Task: estimate the EAM (force field) result for WMo (No. 227).
Answer: G_VRH 138.1 GPa, Young's modulus E in the Hill approximation 357.6 GPa, elastic modulus C11 485.9 GPa, elastic modulus C12 193.3 GPa, elastic modulus C44 132.9 GPa and Poisson's ratio from the Hill-averaged bulk and shear moduli 0.295

Task: estimate the LDA result for Hf2CrMn (Fm-3m) (-2% uniaxial strain along [111]).
Answer: mean atomic volume 15.1 A^3/atom